First-principles data

## DyKS2 (space group R-3m, no. 166)
vdW-DF3-opt2 results
density: 4.38 g cm⁻³
formation energy ΔEcp relative to the most competing phases: -179 meV per atom